First-principles data

Task: estimate the r²SCAN result for Mn3Si2Se6 (P-31c, trigonal).
Answer: manganese 3d occupation number per atom 5.3, VBM-referenced center of mass of the occupied Mn 3d partial DOS -3.08 eV, silicon 3p occupation number per atom 2.4, selenium 4p occupation number per atom 4.8 and VBM-referenced center of mass of the occupied Se 4p partial DOS -3.04 eV

Q: What does r²SCAN give for Am2Sn2O7 (Fd-3m)?
A: The americium 6d occupation number per atom is 1.1, the VBM-referenced center of mass of the occupied Am 6d partial DOS is -4.69 eV, the americium 5f occupation number per atom is 6.2, the VBM-referenced center of mass of the occupied Am 5f partial DOS is -0.89 eV, the tin 5s occupation number per atom is 0.6 and the VBM-referenced center of mass of the occupied Sn 5s partial DOS is -8.11 eV.